First-principles data

[PBEsol] tetragonal Mg₂SSe (space group P-4m2) (remark: without LO-TO splitting): highest zone-center phonon = 324 cm-1
[PBEsol] monoclinic CuMn₂AsSe₄ (space group Cm) (remark: doubtful: the gap is so narrow that the bands may be inverted): electron effective mass = 1.11 m_e
[PBEsol] Li2Cu2NCl (space group Immm), +0.5% biaxial strain in the (010) plane: energy relative to the unstrained cell = 0.151 meV/atom, mean in-plane stress, positive in tension = 0.304 GPa
[PET-OMAD-S (machine-learned potential)] tetragonal barium calcium rhenium sulfide Ba₂CaReS₆ (space group I4/m), uniaxial [001] strain of -1%: volume = 24 Å³/atom
[r²SCAN] tetragonal gallium aluminum phosphide Ga₂AlP₃ (space group I-4m2), constrained to the Ga₂AlAs₃ lattice: electron effective mass = 0.12 m_e
[MACE-MPA-0 (machine-learned potential)] hexagonal HfB₂, (0001) biaxial strain, ε = +1.6%: energy relative to the unstrained cell = 8.610 meV/atom, mean in-plane stress, positive in tension = 8.591 GPa
[PBEsol] orthorhombic Ni-Ir compound Ni₃Ir (space group Pmm2): density = 13.28 g/cm³, mean distance to the nearest neighbour = 2.508 Å, lattice constant a = 2.575 Å, lattice constant b = 4.115 Å, lattice constant c = 4.347 Å, mean distance from the Ni site to its 12 nearest neighbours = 2.534 Å
[PET-OMat-S (machine-learned potential)] rhombohedral indium gallium antimonide InGa₄Sb₅ (space group R3m), uniaxial [0001] strain of -0.5%: energy relative to the unstrained cell = 0.194 meV/atom, uniaxial stress, positive in tension = -0.394 GPa
[r2SCAN+rVV10] monoclinic Sn₂GeSiO₈ (space group Pm), (001) biaxial strain, ε = +0.5%: calculated band gap = 1.7 eV
[rev-vdW-DF2] orthorhombic WMoIrCoCu₄ (space group Amm2), (001) biaxial strain, ε = +1%: calculated band gap = 0.0 eV
[PBE+D3(BJ)] hexagonal Al₂B₂As₃P (space group P-6m2): formation energy = 0.4 eV/atom
[r²SCAN] monoclinic VTi₃Si₂Ge₂ (space group Pm): formation energy = -0.6 eV/atom
[MACE-MPA-0 (machine-learned potential)] FeIr2Ni4Ge (space group P4/mmm): elastic constant C44 = 124.2 GPa
[HSE06] rhombohedral indium gallium aluminum phosphide In₂GaAl₂P₅ (space group R3m), uniaxial [1-100] strain of +1.2%: calculated smallest direct gap = 1.922 eV
[PBE] rhombohedral scandium yttrium aluminum oxide ScYAl₂O₆ (space group R32): formation energy = -3.2 eV/atom
[WC] PtNiGeSi (space group Pm): density of states within about 0.2 eV of the Fermi level = 0.260 states/eV per atom